Computed values

DFT (LDA) predicts that copper aluminum telluride (P3m1, #156) (under 6 GPa) (remark: without LO-TO splitting) has a highest optical phonon frequency at Γ of 392 cm^-1.